* Co4Fe4Ge3Si (P-1, #2): DFT-HSE06 largest spin moment on one atom 2.994 μB